Computed values

- scandium bismuth telluride (Sc5BiTe4) in Immm, (010) face, 5.8 Å film: r2SCAN surface energy 0.29 J/m2